Simulation summary

Al on InAlAs2(001) | DFT-r2SCAN | γ_int: 0.89 J m-2
Ta2Si/Si (111) metal-semiconductor junction, with segregated Hf | r²SCAN with HSE06 band edges (remark: this method failed its lab check) | ΦBn: 0.47 eV | ΦBp: 0.65 eV